DFT results

When the manganese zinc arsenide MnZn₂As₂ (space group I4̄2m, No. 121) is calculated with r²SCAN+rVV10, the formation energy per atom is -0.24 eV per atom. We ran r²SCAN+rVV10 on tetraphosphorus heptaoxide (space group P2₁/c, No. 14) and found that its net magnetic moment μ is 0.00 μB per atom. When the barium lutetium copper selenide BaLuCuSe₃ (space group Cmcm, No. 63) is calculated with DD-r²SCANH with spin-orbit coupling, the computed band gap is 1.99 eV. We ran r²SCAN+rVV10 on diamminedichloronickel(II) (space group Imm2, No. 44) and found that its computed band gap is 2.60 eV. We ran r²SCAN+U+rVV10 on the zinc manganese tungsten bromide ZnMnWBr₇ (space group C2/m, No. 12) and found that its formation energy per atom is -0.90 eV per atom. When BaSrBi2O6 (space group R3) is calculated with r²SCAN, the formation energy per atom is -1.98 eV per atom. We ran GGA-PBE on B2 RhGa and found that its ρ is 10.24 g/cm³, its energy above the convex hull of competing phases is -167 meV atom⁻¹, its cohesive energy is 4.84 eV per atom and its density of states at the Fermi energy is 0.34 per eV per atom. When Ba₃Cd₂O₃S₂ (space group R3m, No. 160) is calculated with r²SCAN, the net magnetic moment μ is 0.00 μB per atom.